First-principles data

Task: estimate the r2SCAN result for trigonal HgMn₂S₃ (P3m1).
Answer: average volume per atom 22.9 Å³ per atom

Q: What does strained cells' stresses (r2SCAN) give for orthorhombic SnWO₄ (Pnna) (temperature: 900, bands: hse06, carriers: electrons, doping: 19)?
A: The AMSET input longitudinal modulus is 140 GPa.

Q: What does r2SCAN+rVV10 give for NiPtP4 (P21/c)?
A: The magnetization M is 0.00 μ_B/atom.

Q: What does r2SCAN give for monoclinic CuAlSi₂As₄ (Pc)?
A: The E_form is -0.24 eV per atom.

Q: What does r2SCAN give for cubic Rb₂MoO₄(100) surface (Fd3̄m) (differently terminated) (remark: may be polar)?
A: The γ_surf is 0.72 J/m2.

Q: What does Boltzmann equation in r2SCAN+U give for rhombohedral NiPtO₃ (R3c) (temperature: 300)?
A: The mean relative phonon linewidth at 300 K (BTE, r2SCAN+U) is 0.71 % and the relative contribution of phonon coherences to the lattice thermal conductivity at 300 K (BTE, r2SCAN+U) is 0.48 %.

Task: estimate the phonons alone in r2SCAN, at 300 K result for TiVPt4 (Pmmm).
Answer: r2SCAN electron mean free path at 300 K 7.1 nm

Task: estimate the r2SCAN result for tetragonal Zr₂TaNb₆Pb (P4/mmm).
Answer: average volume per atom 19.5 Å³ per atom

Q: What does r2SCAN give for tetragonal Ir₂MnSi (I4/mmm)?
A: The maximum magnetic moment on an individual atom is 3.68 Bohr magnetons, the μ_0M is 0.00 T, the magnitude of the spin polarization at the Fermi level is 0.00 % and the energy change from FM to the most stable non-FM ordering is -15 meV per magnetic atom.

Task: estimate the r2SCAN result for tetragonal LaYTi₂O₅S₂ (I4mm).
Answer: shear modulus μ 63 GPa and tensile modulus 162 GPa

Q: What does r2SCAN give for monoclinic double perovskite La₂MgHfO₆ (temperature: 600)?
A: The phonon thermal conductivity κ_ph in the direction where it is highest, from the Boltzmann equation with r2SCAN at 600 K is 2.36 W m⁻¹ K⁻¹, the isotropic average of the lattice thermal conductivity tensor at 600 K without isotopic disorder (phonon Boltzmann equation, r2SCAN meta-GGA) is 2.24 W m⁻¹ K⁻¹, the r2SCAN BTE 4ph share of heat-carrying phonon scattering at T = 600 K is 8.7 %, the Λ_50 at 600 K (phonon BTE, r2SCAN) is 26.3 nm, the lattice thermal conductivity κ_a at 600 K from r2SCAN BTE calculations is 2.34 W m⁻¹ K⁻¹ and the lattice thermal conductivity along the b axis at 600 K (BTE, r2SCAN) is 2.00 W m⁻¹ K⁻¹.

Q: What does r2SCAN+rVV10 give for tetragonal MgBeSe₂ (P4̄m2)?
A: The average volume per atom is 21.3 Å³ per atom.

Task: estimate the Boltzmann equation in PET-MAD, on a structure that the potential relaxed and DFT didn't result for cubic Li₄ZrTi₃Pd₄In₄ (P4̄3m) (temperature: 300).
Answer: four-phonon scattering fraction for heat-carrying phonons at 300 K (BTE, MLIP) 6.7 %, phonon MFP at 50% of cumulative κ_L at 300 K from the Boltzmann transport equation with an MLIP 26.0 nm, a-axis lattice thermal conductivity at 300 K (BTE, machine-learned potential) 3.40 W m⁻¹ K⁻¹, κ_L along b at 300 K (BTE, MLIP) 3.40 W m⁻¹ K⁻¹ and c-axis κ_lat at 300 K from Boltzmann transport with a machine-learned force field 3.40 W m⁻¹ K⁻¹

Task: estimate the r2SCAN+U result for cubic FeSc₃O₆ (Ia3̄).
Answer: E_form -3.36 eV per atom

Q: What does Boltzmann equation in r2SCAN give for rhombohedral Cs₄Zn₇Sn₆Sb₁₀ (R3c) (temperature: 300)?
A: The average lattice thermal conductivity at 300 K (r2SCAN) is 1.21 W m⁻¹ K⁻¹, the lowest directional κ_L at 300 K (r2SCAN, phonon BTE) is 1.20 W m⁻¹ K⁻¹, the κ_L,max/κ_L,min at 300 K (r2SCAN, BTE) is 1.04, the average relative linewidth ⟨Γ/ω⟩ at 300 K from the r2SCAN phonon Boltzmann equation is 1.20 % and the coherence fraction κ_C/(κ_P + κ_C) at 300 K from r2SCAN BTE calculations is 10.00 %.

Q: What does HSE06 give for NaLuMg6S8 (Immm)?
A: The calculated band gap is 3.50 eV.

Q: What does r2SCAN, with a whole hole give for SrPbNdCoTi2O9 (P3c1) (element: O, hole: whole)?
A: The O K-edge E_0 (first inflection, FCH) is 530.1 eV, the O K-edge first-peak energy with a full core hole is 530.6 eV, the X-ray absorption cross section at the first maximum of the oxygen K edge in the full-core-hole approximation is 0.818 Mb and the energy of the strongest O K-edge peak (full core hole) is 533.4 eV.

Task: estimate the r2SCAN+rVV10 result for Cd2GeAs4 (Pnma).
Answer: E_form -0.13 eV per atom

Task: estimate the r2SCAN+rVV10 result for Rb3KGa4O8 (P212121).
Answer: average volume per atom 15.8 Å³ per atom

Task: estimate the r2SCAN+rVV10 result for ErSCl (Pmmn).
Answer: shear modulus μ 20 GPa and tensile modulus 50 GPa

Q: What does HSE06 give for SiAs12O20 (I-4)?
A: The magnetization M is 0.00 μ_B/atom.

Q: What does r2SCAN give for hexagonal LiWN₂(101̄4) surface (P6₃/mmc)?
A: The work function is 4.68 eV.

Q: What does a calculation of effective masses (r2SCAN on HSE06's structure, without spin-orbit coupling) give for hexagonal SnP₂O₇ (P6₃/m)?
A: The vertical energy spacing from the valence band edge to the next band below is 0.00 eV.

Task: estimate the r2SCAN result for YAlTeO6 (P-31c).
Answer: B_0 166 GPa

Task: estimate the r2SCAN+rVV10 result for cubic ordered GaSb₀.₂₅As₀.₇₅ (P4̄3m).
Answer: calculated density 5.42 g/cm³, E_compound − E_competing phases 29 meV/atom and cohesive energy of the solid 3.37 eV per atom

Task: estimate the LDA result for hexagonal Hf₃VB₈(112̄8) surface (P6/mmm).
Answer: work function 4.38 eV

Q: What does r2SCAN+rVV10 give for Rb7NbBi2Sb2 (P21)?
A: The magnetization M is 0.00 μ_B/atom.

Q: What does phonons alone in PBEsol, at 300 K give for orthorhombic BaInO (Pmma)?
A: The electron MFP at 300 K is 6.7 nm.

Q: What does G₀W₀@r2SCAN give for rhombohedral K₂NaMoO₃F₃ (R3) (gap: G0W0)?
A: The calculated E_g^dir (G0W0, no excitonic effects) is 6.99 eV.

Q: What does r2SCAN+rVV10 give for orthorhombic ordered GeSe₀.₅S₀.₅(110) surface (Pmc2₁)?
A: The γ_surf is 0.41 J/m2.

Q: What does r2SCAN give for orthorhombic Ra₂Pd₂Au (Cmmm)?
A: The B_0 is 45 GPa.

Task: estimate the r2SCAN result for Sr2Y4Bi3O4Te (P4/mmm).
Answer: E_form -2.48 eV per atom